First-principles data

At the harmonic transition-state theory on rev-vdW-DF2 level, *CH3NC(CH3)NCH + *O → *CH3NC(CH3)NC + *OH on Ir(111) (remark: this method missed its lab check on barriers) shows a log₁₀(k_1/s⁻¹), forward step, per site with θ = 1 for each adsorbed reactant, T = 200 °C of -1.2, a log₁₀(k_1/s⁻¹), forward step, per site with θ = 1 for each adsorbed reactant, T = 300 °C of 1.4, a log₁₀(k_1/s⁻¹), forward step, per site with θ = 1 for each adsorbed reactant, T = 400 °C of 3.2 and a common logarithm of the rate constant of the back reaction in s⁻¹ per site, at 300 °C and unit coverages of 2.5.

According to harmonic transition-state theory on r2SCAN+rVV10//rev-vdW-DF2, Si3H8(ads) → SiH3SiH2SiH2(ads) + H(ads) on TiSi2(111) (C54 phase, Si termination, Cl precoverage 10.3 nm⁻²) (1.36 nm² of surface per periodic cell) (remark: the same calculation in rev-vdW-DF2 missed its lab check on clean surfaces' barriers; the surface itself rearranges; the layer rearranges into a lower form than its reference; an adsorbed state may be short-lived; it may split as it lands; the layer has a lower arrangement that the search missed; counts from the reactant's rearranged layer; the top may be too high, as its layer is in a higher form than the reactant's; may include a further rebuilding of the surface) has a 200 °C forward rate constant, log10(k/s⁻¹) of -10.4, a 300 °C forward rate constant, log10(k/s⁻¹) of -6.5 and a 400 °C forward rate constant, log10(k/s⁻¹) of -3.7.

At the harmonic transition-state theory on RPBE//rev-vdW-DF2 level, the dissociation step *CH2CCCHCHCHCC → *CH2CCCHCHCH + *C2 on the (110) facet of IrAl terminated by both Al and Ir shows a 200 °C forward rate constant, log10(k/s⁻¹) of -0.5, a 300 °C forward rate constant, log10(k/s⁻¹) of 1.8, a 400 °C forward rate constant, log10(k/s⁻¹) of 3.4 and a common logarithm of the rate constant of the back reaction in s⁻¹ per site, at 300 °C and unit coverages of 2.7.

According to harmonic transition-state theory on optB88-vdW//rev-vdW-DF2, scission of chemisorbed SiClF3 into adsorbed SiClF2 and adsorbed F on CsCl-type RuSi(110) with Ru/Si termination (remark: the same calculation in rev-vdW-DF2 missed its lab check on barriers; the saddle is mainly another motion than the bond's breaking) has a 200 °C forward rate constant, log10(k/s⁻¹) of 2.5, a 300 °C forward rate constant, log10(k/s⁻¹) of 4.1, a 400 °C forward rate constant, log10(k/s⁻¹) of 5.2, a common logarithm of the rate constant of the back reaction in s⁻¹ per site, at 300 °C and unit coverages of -0.8 and a log10 of the reaction probability per gas-surface collision at 300 °C of -8.8.

According to harmonic transition-state theory on r2SCAN+rVV10//rev-vdW-DF2, the reaction CCN* → CN* + C* on Si-terminated tetragonal MoSi2(112) (remark: the same calculation in rev-vdW-DF2 missed its lab check on barriers) has a 200 °C forward rate constant, log10(k/s⁻¹) of -7.5, a 300 °C forward rate constant, log10(k/s⁻¹) of -3.8 and a 400 °C forward rate constant, log10(k/s⁻¹) of -1.2.

At the harmonic transition-state theory on optB88-vdW//rev-vdW-DF2 level, the H-elimination step cyclo[CH(O)CH2CH2CHCHCH]* → cyclo[CH(O)CH2CHCHCHCH]* + H* on an Mo(110) slab (remark: the same calculation in rev-vdW-DF2 missed its lab check on barriers) shows a 200 °C forward rate constant, log10(k/s⁻¹) of 11.3, a 300 °C forward rate constant, log10(k/s⁻¹) of 11.6, a 400 °C forward rate constant, log10(k/s⁻¹) of 11.9 and a common logarithm of the rate constant of the back reaction in s⁻¹ per site, at 300 °C and unit coverages of 5.9.

According to harmonic transition-state theory on r2SCAN+rVV10//rev-vdW-DF2, splitting of chemisorbed CH3C(CH3)NCCH2 into adsorbed CH3C(CH2)NCCH2 and a hydrogen adatom on Si-terminated CoSi2(111) (remark: the same calculation in rev-vdW-DF2 missed its lab check on barriers) has a 200 °C forward rate constant, log10(k/s⁻¹) of 5.2, a 300 °C forward rate constant, log10(k/s⁻¹) of 6.4, a 400 °C forward rate constant, log10(k/s⁻¹) of 7.3 and a common logarithm of the rate constant of the back reaction in s⁻¹ per site, at 300 °C and unit coverages of 6.1.

According to harmonic transition-state theory on rev-vdW-DF2, loss of a C atom from CH3C(C)NH* to the Rh(111) surface, leaving CH3CNH* + C* (remark: this method missed its lab check on barriers) has a 200 °C forward rate constant, log10(k/s⁻¹) of 5.2, a 300 °C forward rate constant, log10(k/s⁻¹) of 6.5, a 400 °C forward rate constant, log10(k/s⁻¹) of 7.4 and a common logarithm of the rate constant of the back reaction in s⁻¹ per site, at 300 °C and unit coverages of 5.9.